Simulation summary

## Zr2Co2Sn intermetallic in P4/mbm
MACE-MPA-0 (machine-learned potential) results
average volume per atom: 17 Å3/atom

## Zn5STe4 in Imm2
PET-OMat-S+D3(BJ) (machine-learned potential) results
average volume per atom: 26 Å3/atom